Computed values

trigonal SnAs$_{4}$Se$_{7}$ (space group P$\bar{3}$m1, No. 164) by HSE06+SOC -> thermopower S (undoped, T = 300 K) -280 uV/K, thermopower S (undoped, T = 600 K) -157 uV/K, thermopower S (undoped, T = 900 K) -117 uV/K
tetragonal LaOBr (space group P4/nmm, No. 129) by r2SCAN -> root-mean-square displacement of lanthanum along the c axis at 298 K 0.106 Å, La RMS displacement ⊥ c at 298 K 0.074 Å, root-mean-square displacement of oxygen along the c axis at 298 K 0.116 Å, O RMS displacement ⊥ c at 298 K 0.081 Å, root-mean-square displacement of bromine along the c axis at 298 K 0.118 Å, Br RMS displacement ⊥ c at 298 K 0.112 Å
monoclinic HoKP$_{4}$O$_{12}$ (space group C2/c, No. 15) by r2SCAN (remark: without LO-TO splitting) -> highest optical phonon frequency at Γ 1358 cm⁻¹
hexagonal Sc$_{3}$Sb$_{2}$Te (space group P6$_{3}$/mmc, No. 194) by r2SCAN -> highest phonon energy ħω_max 30 meV
LiPr2OsO6 (space group P21/c) by r2SCAN and HSE06 -> frequency of the highest polar LO mode 689 cm⁻¹
monoclinic MnOF (space group C2/m, No. 12) by r2SCAN+U and HSE06 -> frequency of the highest polar LO mode 839 cm⁻¹
trigonal MoWTeSeS$_{2}$ (space group P3m1, No. 156) by r2SCAN+rVV10 -> centroid of the W-projected phonon DOS 157 cm⁻¹, centroid of the Mo-projected phonon DOS 229 cm⁻¹, centroid of the Te-projected phonon DOS 155 cm⁻¹, centroid of the Se-projected phonon DOS 192 cm⁻¹, centroid of the S-projected phonon DOS 312 cm⁻¹
monoclinic InZnAgTe$_{3}$ (space group Cm, No. 8), at 300 K by r2SCAN+rVV10 -> phononic part of the thermal conductivity for heat flow along the crystallographic a axis 2.2 W/(m·K), b-direction phonon thermal conductivity k$_{ph}$ 2.6 W/(m·K), κ$_{L}$,c 2.1 W/(m·K)